DFT results

We ran HSE06 on LiHfPdIn (space group F-43m) and found that its calculated minimum direct band gap is 1.605 eV.